Computed values

trigonal VW2MoS8 (vanadium tungsten molybdenum sulfide) (P3m1), at 2 GPa; LDA; total magnetic moment per atom: 0.0 μ_B/atom
orthorhombic Mg3CoSi2O8 (Pmc21); r²SCAN; total magnetic moment per atom: 0.2 μ_B/atom